hexagonal Sn$_3$AuPd$_5$ (P6$_3$/mcm), P = 2.5 GPa by HSE06 → average volume per atom 16.8 Å^3/atom
orthorhombic Al$_3$GaSbPAs$_2$ (Imm2), Imm2 configuration, 50% heteroatomic pairs by HSE06 → calculated density 3.954 g/cm^3, mean NN distance 2.444 Å, a 8.126 Å, unit-cell edge length b 8.142 Å, cell length c 11.51 Å
orthorhombic FeMnGe (Pmmn), +0.8% isotropic strain within the (001) plane by LDA → density of electronic states g(E) within roughly 0.2 eV on either side of the Fermi level 0.718 states/eV per atom, electron spin polarization in an energy window around E$_F$ -23.10 %, maximum atom-resolved spin moment 2.487 Bohr magnetons, magnetocrystalline anisotropy energy (MAE, easy axis positive) -0.056 meV per atom, K$_u$ -0.740 MJ/m³, orbital magnetic moment of the most magnetic element 0.035 Bohr magnetons
tetragonal Au$_2$Pd$_9$Mo (I4/mmm) by MACE-MPA-0 (machine-learned potential) → C$_{44}$ 86.98 GPa, Poisson's ratio from the Hill-averaged bulk and shear moduli 0.335, polycrystalline longitudinal sound velocity 4.387 km s⁻¹, polycrystalline shear wave velocity 2.186 km s⁻¹, elastic-constant Debye temperature T$_D$ 291.2 K
orthorhombic PtTiO$_4$ (Imm2) by HSE06+D3(BJ) (remark: doubtful) → calculated energy gap 1.53 eV
trigonal VTe$_2$ (P$\bar{3}$m1) by AM05+SOC → total magnetic moment per atom 0.35 μB/atom
trigonal Sn$_2$Cd$_7$ (P$\bar{3}$1m), lattice parameters set to In$_7$Sn$_2$ values by r2SCAN → density of electronic states g(E) within roughly 0.2 eV on either side of the Fermi level 0.373 states/eV per atom
rhombohedral Mo$_2$Ti$_3$C$_2$N$_3$ (R3m), P = 4 GPa by r2SCAN → ΔV/V$_0$ -1.299 %
SrPtSn2Ge (I4mm) by r2SCAN+rVV10 → density of electronic states g(E) within roughly 0.2 eV on either side of the Fermi level 0.251 states/eV per atom
monoclinic CoFeC (P2/m), up-down-up-down spin configuration by r2SCAN (remark: doubtful) → energy difference E − E(ferromagnetic start) 84.78 meV per Fe atom
trigonal Sn$_3$Br$_4$I$_2$ (P$\bar{3}$m1), +2% equibiaxial strain in (0001), other strain components zero by ωB97X → calculated E$_g$ (direct) 6.620 eV
tetragonal UNBr (P4/nmm) by HSE06+D3(BJ) → total magnetic moment per atom 0.67 μB/atom
MnFe6Ge6 (P6/mmm), +1% uniaxial strain along [11-20] by r2SCAN → a 5.012 Å, cell length c 8.095 Å, calculated density 7.737 g/cm^3, mean NN distance 2.522 Å, shortest Mn–neighbor distance in the first coordination shell 2.737 Å, longest center-to-vertex distance in the Mn coordination polyhedron 3.233 Å
Co2PdSiO4 (Fmm2), -1.5% biaxial strain in the (001) plane by PBEsol → average volume per atom 11.2 Å^3/atom
rhombohedral Ni$_3$Pt$_2$Co$_3$ (R$\bar{3}$m) by r2SCAN+rVV10 → density of electronic states g(E) within roughly 0.2 eV on either side of the Fermi level 0.857 states/eV per atom, electron spin polarization in an energy window around E$_F$ -67.93 %, maximum atom-resolved spin moment 2.179 Bohr magnetons
monoclinic MgCu2SiTe3S (No. 7) by PBEsol → median optical excitation energy 3.841 eV